Simulation summary

With CCSD(T)//ωB97X-D3(BJ), we obtain for the gas-phase dissociation (CF3)2CHOH → (CF3)2COH + H (parent molecule: hexafluoroisopropanol) (remark: not checked against measurements) a bond dissociation energy D_0 of 4.13 eV. Calculations on SiF4 adsorbed on amorphous Si3N4 with 4.3 NH2 and 4.3 NH per nm² (coverage 0.86 per nm², intact) with r²SCAN+rVV10 (remark: one small patch, and a learned potential made the glass; the surface is metastable, as it has a lower form; at best metastable, as a reacted form is lower in r2SCAN+rVV10) yield a length of the shortest adsorbate-to-surface Si-N bond of 2.02 Å, a length of the shortest N-H···F H-bond, measured from the surface H atom to the acceptor of 2.19 Å and a largest change in d(Si–F) from the free to the adsorbed molecule of 0.063 Å. Calculations on the reaction Hf(MeCp)2Me(OMe) → Hf(MeCp)2(OMe)* + Me* (Hf(MeCp)2Me(OMe) = methoxo(methyl)bis(methylcyclopentadienyl)hafnium) on bare amorphous Al2O3 surface (1.11 nm² cell) with HSE06-D3(BJ)//r²SCAN+rVV10 (remark: not checked against measurements; one patch of a glass that a learned potential made) yield a reaction energy with the products still adsorbed, referenced to the separated reactants of -3.06 eV. Calculations on Si–Si bond cleavage by water in the Si cluster model SiH2F-SiH3 in the aqueous phase (3 further explicit waters, in pure water, associative path) with DLPNO-CCSD(T)/CBS//B3LYP-D4 plus ωB97M-V/SMD solvation (remark: this method missed its lab check; in ωB97M-V/SMD it lies below a neighboring minimum, so is no barrier from that side) yield a G_rel of the 1st TS (Si–O formation with 2-fold H transfer, 25 °C, separated reactants as reference) of 78.5 kJ mol⁻¹.